Simulation summary

interstitial H near the interface of SiO2 on Si(001) under 1.5% biaxial compression, 8.3 Å into the Si from interface 1, bonded to 2 Si at charge +1, bonded to 1 Si at charge -1 | HSE06 (remark: one site in one model; this method missed its lab check) | trap energy E_T − E_V for the +1/-1 transition, referenced to the Si valence band 0.66 eV | thermodynamic transition level (+1/-1), energy below the conduction band minimum of Si 0.28 eV | E(+1/-1) − E_V, with E_V of amorphous SiO2 4.19 eV | (+1/-1) charge transition level below the CBM of amorphous SiO2 3.29 eV